Computed values

The (001) face of B19′ TiNi (slab thickness = 4.6 Å) was studied in HSE12s, where its calculated electronic band gap equals 0.00 eV. Experiment gives bulk TiNi (martensite, P21/m) a band gap of 0 eV (metallic, no gap).